First-principles data

ordered InAs₀.₈P₀.₂ (space group R3m) by r²SCAN → volume 28 Å³/atom
Sr₂Al₂C₂O(011̄5) surface (space group R3̄m) by r²SCAN → ionization energy 2.7 eV
BP (space group P6₃mc) by the study of doping limits (r2SCAN, against HSE06's band edges) → p-type doping limit above the valence-band top -0.92 eV, n-type doping limit below the conduction-band bottom -0.72 eV, higher doping limit -0.72 eV
zinc beryllium oxide Zn₄BeO₅ (space group Cmc2₁) by HSE06 → computed band gap 3.3 eV